First-principles data

Compound  Symmetry  Case  Functional  Remark  Result
BiY6O12  R-3  -4.5% equibiaxial strain in (11-20)  HSE06  -  calculated bandgap 0.00 eV
Hg3SnSe2Te2  Fmm2  -  MGGAC  -  DOS within ~0.2 eV of EF 0.252 states/eV per atom
NbNi  P21/m  lattice fixed to that of NiHf  PBEsol  -  DOS within ~0.2 eV of EF 1.137 states/eV per atom; Fermi-surface average of vF 1.947 10⁵ m/s
Bi2CsF7  Cmmm  uniaxial strain ∥ [001]: +1.5%, transverse dimensions constant  PBEsol  -  ΔE vs. the undeformed cell 1.847 meV/atom; applied uniaxial stress (σ > 0 for tension) 2.007 GPa
Al2CdSeTe3  P1  -  SG4  -  electron effective mass m* 0.19 m₀
Al2AgRu3Ti2  P4/mmm  -  r2SCAN  -  formation energy from the elements -0.68 eV per atom
TaAs2  P6222  -  r2SCAN  -  atomic volume 16.7 A^3/atom
In3Pd3Pt3Sc2Zr  Imm2  -  HSE06  -  calculated bandgap 0.00 eV
InAl2AsSb2  P3m1  on the lattice of InGa2AsSb2  r²SCAN+SOC  doubtful: the gap is so narrow that the bands may be crossed or inverted  calculated bandgap 0.02 eV
Zr2HfB2  C2/m  -  PET-OMAD-S (machine-learned potential)  -  largest normal-mode wavenumber at the simulation cell's Brillouin-zone center 537.5 cm⁻¹
NbTaZr2O8F2  P2  +2.25% equibiaxial strain in (001)  r2SCAN  -  min. optical phonon freq. at Γ (imag. as negative) 100.5 cm⁻¹
Rb5NaH6  P-62m  -  r2SCAN  -  electron effective mass m* 0.51 m₀